DFT results

[LAK on r²SCAN geometries] amorphous In-Ga-O with In:Ga = 1:5, Ga atom (bonded to 4 O; 3.78 Å from the defect) at an O vacancy (charge 0; the missing O was bonded to 1 In and 2 Ga; nearest metals Ga at 1.5 Å, In at 1.8 Å, Ga at 2.3 Å, Ga at 3.2 Å and Ga at 3.4 Å) (remark: such values missed their lab check; a learned potential made the glass): ⁷¹Ga NMR quadrupolar coupling parameter C_Q = -21.3 MHz
[HSE06 on r²SCAN geometries] amorphous In-Ga-Zn oxide (In:Ga:Zn = 2:3:1), Ga atom (bonded to 4 O; 3.41 Å from the defect) at interstitial H (charge -1; as H on metal; nearest metals In at 1.9 Å, In at 1.9 Å, In at 2.8 Å, Ga at 3.0 Å and Ga at 3.1 Å) (remark: such values missed their lab check; a learned potential made the glass; usually not the lowest form at this charge; includes a lasting rearrangement of the glass): ⁷¹Ga NMR quadrupolar coupling parameter C_Q = -19.0 MHz
[r²SCAN with semicore states] amorphous In-Ga oxide (In:Ga = 2:1), Ga atom (bonded to 4 O at 1.84 to 1.91 Å), defect-free, quenched sample 6 (remark: such values missed their lab check; a learned potential made the glass): ⁷¹Ga NMR quadrupolar coupling parameter C_Q = 25.0 MHz
[LAK on r²SCAN geometries] amorphous In-Ga-Zn oxide (In:Ga:Zn = 1:1:2), Ga atom (bonded to 4 O; 3.00 Å from the defect) at interstitial H (charge -1; as H on metal; nearest metals Zn at 1.6 Å, In at 1.9 Å, Ga at 2.5 Å, Ga at 3.0 Å and Ga at 3.4 Å) (remark: such values missed their lab check; a learned potential made the glass; usually not the lowest form at this charge; includes a lasting rearrangement of the glass): ⁷¹Ga NMR quadrupolar coupling parameter C_Q = 13.9 MHz